DFT results

| Compound | Space group | Case | Theory | Remark | Result | experiment |
|---|---|---|---|---|---|---|
| wurtzite BP | P63mc | at 5 GPa | WC | - | minimum optical phonon frequency ω_min at the Γ point (imaginary modes negative) 203.1 1/cm | - |
| In2GaAlS6 | P-6m2, No. 187 | - | MACE-MPA-0+D3(BJ) (machine-learned potential) | - | mean atomic volume 20.6 Å³ per atom | - |
| GaAlO3 | R-3, No. 148 | - | DFT (PBE) | - | minimum optical phonon frequency ω_min at the Γ point (imaginary modes negative) 167.4 1/cm | - |
| In4PAs3 | P3m1 | - | SevenNet-0 (machine-learned potential) | without LO-TO splitting | highest phonon wavenumber at q = 0 (without LO–TO splitting) 292 1/cm | - |
| HZO (HfZrO4) | P-4m2, No. 115 | uniaxial strain ε = -2% along [001] | PW91 | - | E_strain 4.188 meV per atom; σ_uniaxial (tensile > 0) -6.019 GPa | - |
| GaAl4As5 | Cm | - | r2SCAN meta-GGA | - | calculated energy gap 1.79 eV | - |
| PbZn3S4 | R3m, No. 160 | - | PET-OMAD-S (machine-learned potential) | - | mean atomic volume 22.1 Å³ per atom | - |
| 1T-hafnium disulfide | - | +1.6% biaxial strain in (0001), no Poisson relaxation | PBE+D3(BJ) | - | static dielectric constant 30.3 | unstrained HfS2 (CdI2 type, P-3m1): static permittivity = 20.5 (in the basal plane, 298 K, from oscillator fit to reflectance, infrared reflectance) |
| 6H-SiC | P63mc | started as P63mc (form 2) | MACE-MPA-0 (machine-learned potential) | - | relative energy vs. the P3m1 polymorph 0.20 meV per atom | - |
| Al8P3As5 | Cm, No. 8 | Cm site ordering, fraction of unlike pairs = 50% | GFN1-xTB (tight binding) | - | ΔE relative to the Cm ordered structure (46% unlike pairs) -1.002 meV per atom | - |
| CoNi3Si8 | P4/mmm, No. 123 | - | r2SCAN meta-GGA | doubtful: it includes the strain energy of another functional's geometry | ΔHf -0.40 eV per atom | - |
| CoNiCu2 | Pmm2, No. 25 | uniaxial strain ε = +1% along [100] | DFT (PBE) | - | unit cell dimension a 2.539 angstrom; lattice parameter b 3.527 angstrom; c-axis lattice parameter 10.18 angstrom; crystal density 8.909 g/cm3; mean distance to the closest neighbouring atom 2.486 angstrom; minimum distance from Cu to its nearest neighbors 2.506 angstrom | - |
| Ti2NbTaSi4 | Pmmm, No. 47 | under biaxial strain of -1.6% in the (010) plane | DFT (PBE) | - | E_strain 9.808 meV per atom; mean biaxial stress (tension positive) -6.259 GPa | - |
| WMoTe4 | P-6m2, No. 187 | under biaxial strain of +1.5% in the (0001) plane | WC | - | calculated Eg^dir 0.817 eV | - |
| rock-salt scandium monosulfide | Fm-3m, No. 225 | - | DFT (PBE) | - | D(E) averaged from about 0.2 eV below to about 0.2 eV above EF 0.543 states/eV per atom; average Fermi velocity 7.135 10⁵ m/s; orientationally averaged unscreened plasma frequency 6.513 eV; orientation-averaged ρλ product 8.701 10⁻¹⁶ Ω m² | - |
| cubic spinel germanium nitride | - | - | DFT (PBE) | - | mean atomic volume 10.3 Å³ per atom | - |